formula & method & result \\
\hline
gaseous [Pb(OtBu)2]2 & PBE0-D3(BJ) & shortest centre–ligand Pb–O bond length 2.130 Å; longest Pb–O distance from central atom to ligand 2.312 Å; intrinsic atomic orbital partial charge on the central lead 0.95 e; net atomic charge of the central lead atom by Bader partitioning 1.34 e; spacing between the two central atoms 3.428 Å \\
gaseous Pb(OEt)4 & PBE0-D3(BJ) & shortest centre–ligand Pb–O bond length 2.057 Å; longest Pb–O distance from central atom to ligand 2.070 Å; intrinsic atomic orbital partial charge on the central lead 1.59 e; net atomic charge of the central lead atom by Bader partitioning 2.03 e \\